Calculated properties

[PET-OMat-S (machine-learned potential)] Ba4SnSi3Ge4 (space group P1): polycrystalline shear modulus in the Voigt-Reuss-Hill approximation = 24.75 GPa, Hill-averaged Young's modulus = 61.90 GPa, frequency of the highest optical mode at Γ in the computed cell = 324.1 cm^-1, excess enthalpy over a mechanical mixture of P2/c BaSiGe and P2/c BaSnGe = 7.492 meV atom⁻¹, isotropic Poisson ratio (VRH) = 0.251, speed of sound (longitudinal, polycrystalline) = 3.845 km/s
[optPBE-vdW] PbCuF4 (space group C2/m), (100) surface, 11.7 Å film: calculated energy band gap = 0.48 eV
[HSE06+D3(BJ)] BiTe2 (space group C2/m), P substituting for Te (site 3 of 4), 1 in 24 (remark: doubtful: the cell isn't fully relaxed): energy of substitution = 1.11 eV
[r²SCAN+D3(BJ)-ATM] (010)-oriented Ag2AuGaF6 surface (space group C2/m, #12), slab thickness = 8.5 Å (remark: doubtful: it includes the strain energy of another functional's geometry): surface energy γ = 0.37 J m⁻²
[DFT-r2SCAN] Zr5TiN6 (space group P-6, #174): mass per unit volume = 6.410 g/cm3, nearest-neighbor distance averaged over all atoms = 2.192 Å, unit cell dimension a = 5.408 Å, lattice parameter c = 6.013 Å, average nearest-neighbor distance around Ti (CN = 3) = 2.167 Å, average nearest-neighbor distance around Zr (CN = 3) = 2.227 Å
[PET-OMat-S (machine-learned potential)] (001)-oriented Pt5Ni4 surface (space group C2/m, #12), slab thickness = 22.7 Å: surface energy γ = 1.91 J m⁻²
[DFT-HSE06] CaH2ZnSiO5 (space group Cc, #9), neutral vacancy on the H sublattice (site 2 of 2), 40-atom simulation cell, with respect to the elemental phases: ΔE_f = 3.33 eV
[DFT-PBEsol] Mg4ZrNb3N8 (space group R-3m), neutral Zr-on-Mg antisite (site 1 of 2), 32-atom cell, from the pure elements: ΔE_f = -1.78 eV
[r²SCAN+rVV10] LiHFeAsO5 (space group P-1, #2), N-on-O substitution (site 4 of 5), sublattice concentration 1/20 (remark: not the ground state; doubtful: it includes the strain energy of another functional's geometry): energy of substitution = 4.35 eV
[DFT-PBEsol] (100)-oriented AgCuIn2Se4 surface (space group I-42m, #121), slab thickness = 8.9 Å: ionisation energy = 5.46 eV
[HSEsol] Ru2IrCo (space group P-6m2), (11-20) surface, 4.0 Å film: calculated energy band gap = 0.00 eV
[DFT-r2SCAN] ZrCuAl (space group P-62m, #189): atomic volume = 16.5 Å³/atom
[DFT-HSE06] (11-20)-oriented TiNbMo surface (space group P3m1, #156), slab thickness = 6.7 Å: electronic DOS in a window of about ±0.2 eV centered on the Fermi energy = 0.971 states/eV per atom
[DFT-r2SCAN] Ti2AgAl3 (space group R-3m, #166): electronic DOS in a window of about ±0.4 eV centered on the Fermi energy = 0.523 states/eV per atom, spin polarization near the Fermi level = -34.51 %, maximum local spin moment = 0.854 μB
[DFT-PBEsol] CaPd2SiP (space group I4mm, #107), neutral vacancy on the Si sublattice, 25-site supercell: electronic DOS in a window of about ±0.4 eV centered on the Fermi energy = 0.449 states/eV per atom
[PET-OMAD-S (machine-learned potential)] Sn3Ge4Si5 (space group Cm, #8), neutral vacancy on the Ge sublattice (site 3 of 4), 24-atom simulation cell, with respect to the elemental phases: ΔE_f = 1.65 eV